We ran MS-PBEl on ordered Zr₀.₅Ti₁.₅N [Imma] and found that its electronic DOS in a window of about ±0.4 eV centered on the Fermi energy is 0.506 states/eV per atom.
We ran HSE06 on L12 TiPd₃ and found that its electronic DOS in a window of about ±0.4 eV centered on the Fermi energy is 0.547 states/eV per atom and its maximum zone-centre phonon frequency ω_max of the modelled cell is 255.0 1/cm.
We ran r2SCAN on Ti₂Bi₅Se₁₂ [C2/m] and found that its electronic DOS in a window of about ±0.4 eV centered on the Fermi energy is 0.376 states/eV per atom.
When Au₂Mn [C2/m] is calculated with r2SCAN+rVV10, the electronic DOS in a window of about ±0.4 eV centered on the Fermi energy is 0.307 states/eV per atom, the spin polarization P close to the Fermi level is -8.93 % and the maximum local spin moment is 4.173 μ_B. In the lab, Au2Mn (tetragonal, I4/mmm) shows an ordered moment of 3.04 μB (for Mn, 290 K).
We ran r2SCAN on Ta₅Pd [Cmmm] and found that its electronic DOS in a window of about ±0.4 eV centered on the Fermi energy is 0.859 states/eV per atom.
When In₂Ga₄N₄SbAs [C2] is calculated with SCAN, the electronic DOS in a window of about ±0.4 eV centered on the Fermi energy is 0.203 states/eV per atom.
When NbAgCo₂Ni₂ [Imm2] is calculated with LDA, the electronic DOS in a window of about ±0.4 eV centered on the Fermi energy is 1.061 states/eV per atom, the spin polarization P close to the Fermi level is -6.71 % and the maximum local spin moment is 0.146 μ_B.
When Ta3WO6 [R3] is calculated with PBEsol, the electronic DOS in a window of about ±0.4 eV centered on the Fermi energy is 0.535 states/eV per atom, the C11 is 315.3 GPa, the C12 is 254.2 GPa, the C13 is 202.7 GPa, the C33 is 509.9 GPa and the C44 is 109.4 GPa.
We ran r2SCAN on BaVN₃ [Cmcm] and found that its electronic DOS in a window of about ±0.4 eV centered on the Fermi energy is 0.173 states/eV per atom.
When InSnSb [P3m1] is calculated with LDA, the electronic DOS in a window of about ±0.4 eV centered on the Fermi energy is 0.396 states/eV per atom.
We ran r2SCAN on Ti2ZrVGe2 [P-4m2] and found that its electronic DOS in a window of about ±0.4 eV centered on the Fermi energy is 0.804 states/eV per atom, its maximum zone-centre phonon frequency ω_max of the modelled cell is 330.1 1/cm and its mixing energy relative to TiVGe and TiZrGe in the P4/nmm structure is 39.43 meV per atom.
When BaSr₂ZrAl₂O₉ [P-3m1] ((0001)-plane biaxial strain: -1%) is calculated with MS1, the electronic DOS in a window of about ±0.4 eV centered on the Fermi energy is 0.598 states/eV per atom.
We ran rSCAN on SrPdAs [I4₁md] and found that its electronic DOS in a window of about ±0.4 eV centered on the Fermi energy is 0.425 states/eV per atom.
We ran HSE06 on ZnPdPtSi₂ [C2] and found that its electronic DOS in a window of about ±0.4 eV centered on the Fermi energy is 0.252 states/eV per atom, its maximum zone-centre phonon frequency ω_max of the modelled cell is 413.5 1/cm and its mixing energy relative to ZnPt₂Si₂ and ZnPd₂Si₂ in the C2/m structure is -5.724 meV per atom.
We ran r2SCAN+SOC on SnPb5SiC [I-4] and found that its electronic DOS in a window of about ±0.4 eV centered on the Fermi energy is 0.199 states/eV per atom.
We ran r2SCAN on Mg3CdGe8 [R-3m] and found that its electronic DOS in a window of about ±0.4 eV centered on the Fermi energy is 0.204 states/eV per atom, its maximum zone-centre phonon frequency ω_max of the modelled cell is 270.4 1/cm and its mixing energy relative to MgGe₂ and CdGe₂ in the R-3m structure is 7.661 meV per atom.